First-principles data

HSE06 hybrid DFT gives In4Si3GeO14 [R-3m] (remark: doubtful: it includes the strain energy of another functional's geometry) an In2Si2O7–In2Ge2O7 mixing energy (Fd-3m endmembers as reference) of -2.152 meV per atom.

MACE-MPA-0 (machine-learned potential) gives In2SiGeO7 [Imma] (remark: doubtful: the cell and its end members may not have kept one structure) an In2Si2O7–In2Ge2O7 mixing energy (Fd-3m endmembers as reference) of -3.127 meV per atom.